[r2SCAN] tetragonal titanium aluminide (P4/mmm), L1_0 structure under [110] compression, free to relax in all other stress components (remark: past the first instability in r2SCAN): Ti–Ti bond length (most elongated bond, 14% compressive strain) = 2.842 Å, Ti–Ti bond length (most elongated bond, 16% compressive strain) = 2.847 Å, Ti–Ti bond length (most elongated bond, 18% compressive strain) = 2.856 Å, Ti–Ti bond length (most elongated bond, 20% compressive strain) = 2.858 Å, Ti–Ti bond length (most elongated bond, 22% compressive strain) = 2.868 Å, Ti–Ti bond length (most elongated bond, 24% compressive strain) = 2.882 Å